DFT-HSE06 predicts that the (Zn_Ga + Zn_Ga) complex in indium gallium zinc oxide InGaZnO4 in P2/m (Ga and Zn ordered in rows, charge 0, spin 1, about C2h symmetry, nucleus: In with 6 O at 2.15 to 2.21 Å, 4.62 Å from the atom with the most spin, mean of 4 alike) (remark: the isotropic part lacks core polarization) has a smallest-magnitude principal value of the ¹¹⁵In hyperfine tensor of -6.24 MHz, an intermediate-magnitude principal value of the ¹¹⁵In hyperfine tensor of -6.91 MHz and a principal ¹¹⁵In hyperfine coupling constant of largest magnitude of -6.99 MHz.
DFT-HSE06 predicts that Ca_In in bixbyite In2O3 in Ia-3 (charge 0, spin 1/2, on the In site with 6 O at a mean 2.18 Å, about C1 symmetry, nucleus: In with 6 O at 2.13 to 2.20 Å, 2.16 Å from the atom with the most spin) (remark: a lower, rearranged state exists; the isotropic part lacks core polarization) has a smallest-magnitude principal value of the ¹¹⁵In hyperfine tensor of -136 MHz, an intermediate-magnitude principal value of the ¹¹⁵In hyperfine tensor of -138 MHz and a principal ¹¹⁵In hyperfine coupling constant of largest magnitude of -147 MHz.